* CoTi2S4 (C2/m), at 2 GPa: PBEsol calculated band-gap energy 0.00 eV
* PtZr3S6Se2 (R-3m), -0.8% uniaxial strain along [0001]: r2SCAN50 calculated band-gap energy 3.21 eV
* Ag1 O3 V1 (C2/m, No. 12): HSE06 calculated band-gap energy 2.91 eV
* F3 H1 Si1 (P63, No. 173), pressurized to 2 GPa: DD-r2SCANH+SOC calculated band-gap energy 14.13 eV
* Al1 B2 In2 N5 (Cm, No. 8): HSE06 calculated band-gap energy 2.32 eV
* Al2 O1 Si1 (I-42d, No. 122): HSE06 calculated band-gap energy 0.00 eV
* As2 Bi1 Sn1 (R3m, No. 160): HISS calculated band-gap energy 0.00 eV
* Ga4TiO8 (C2/m), at 2 GPa: r²SCAN calculated band-gap energy 3.03 eV